Calculated properties

F<sub>4</sub>Mn<sub>3</sub>O<sub>2</sub> [C2]
functional: r2SCAN+U
Curie point temperature: 255 K
mean-field transition temperature T<sub>MF</sub>: 473 K
Weiss constant θ: 465 K
magnon bandwidth: 113 meV
D<sub>sw</sub>: 43 meV Å²
exchange stiffness constant A<sub>ex</sub>: 2.1 pJ/m

C<sub>2</sub>CoY [Cmcm]
functional: r2SCAN
mean Bader atomic volume of yttrium: 13.5 Å^3
mean Bader atomic volume of cobalt: 11.7 Å^3
mean Bader atomic volume of carbon: 10.3 Å^3

Bi<sub>2</sub>CeLi<sub>3</sub>Se<sub>6</sub> [C2/m]
functional: r2SCAN
electron m* at 2° relative to the a axis: 1.3 m₀
electron effective mass along b: 1.9 m₀
m<sub>e</sub>* (2° from c*): 2.4 m₀

Ru<sub>6</sub>V<sub>5</sub>Zn [Immm]
functional: r2SCAN
V 3d partial density of states at the Fermi level per eV per V atom: 1.15
Ru 4d partial density of states at the Fermi level per eV per Ru atom: 0.39
Zn 3d partial density of states at the Fermi level per eV per Zn atom: 0.010